Simulation summary

When orthorhombic Li4SiSe4 in Cmcm is calculated with r2SCAN, the formation enthalpy is -1.14 eV per atom. We ran r2SCAN on monoclinic Au4InSb in P2/c and found that its density of states at the Fermi energy is 0.34 per eV per atom. We ran r²SCAN+rVV10 on orthorhombic Ru2I5Br in Amm2 and found that its calculated energy gap is 0.00 eV. When rhombohedral RbLi6TaO6 in R-3m is calculated with r2SCAN, the ΔE(VB1–VB2) is 0.14 eV. We ran HSE06 on cubic Ba2GaUO6 in Fm-3m and found that its calculated energy gap is 4.02 eV. We ran r2SCAN on rhombohedral Rh3Zn2Si2 in R-3m and found that its ε″ (interband, 0.5 eV) is 56, its ε″ (interband, 0.75 eV) is 25, its ε″ (interband, 1 eV) is 19, its ε″ (interband, 1.25 eV) is 10, its ε″ (interband, 1.5 eV) is 11 and its ε″ (interband, 2 eV) is 18. We ran r2SCAN on Pu5Pb4 in P63/mcm and found that its ⟨V_Bader⟩(Pu) is 25.4 Å³ and its ⟨V_Bader⟩(Pb) is 33.7 Å³. When tetragonal EuCr2As2 in I4/mmm is calculated with r2SCAN, the real part ε_1 of the complex permittivity for 633 nm light is 3.2 and the absorptive part ε_2 of the complex permittivity for 633 nm light is 9.7. When tetragonal CaIrGa3 in I4mm is calculated with r2SCAN, the shear modulus is 26.3 GPa, the E is 71.3 GPa, the Poisson's coefficient ν is 0.35, the calculated density is 7.63 g/cc, the bulk modulus B is 78.1 GPa and the universal anisotropy factor A_U is 0.29. When orthorhombic BaAgScTe2Se in Cmcm is calculated with r²SCAN+rVV10, the Se-site V_zz is 2.69 ×10²¹ V/m² and the asymmetry parameter of the electric field gradient at Se is 0.66. When monoclinic Cs2Cu2USe4 in C2/m is calculated with r²SCAN+rVV10 shifted to the HSE06 gap, the calculated onset–gap separation (E_onset − E_gap) is 0.40 eV, the photon energy at which the direct absorption coefficient reaches 10 μm⁻¹ is 2.28 eV, the α_direct at λ = 589 nm is 0.56 per μm and the theoretical maximum power conversion efficiency of a 0.5 μm thick solar cell from direct absorption is 17.2 %. When triclinic ZrRh4Pt7 in P-1 is calculated with r2SCAN, the number of 4d electrons per zirconium atom in filled states is 2.9, the occupied Zr 4d band centre relative to E_F is -3.65 eV, the number of 4d electrons per rhodium atom in filled states is 8.2, the occupied Rh 4d band centre relative to E_F is -2.68 eV, the number of 5d electrons per platinum atom in filled states is 8.9 and the occupied Pt 5d band centre relative to E_F is -3.59 eV.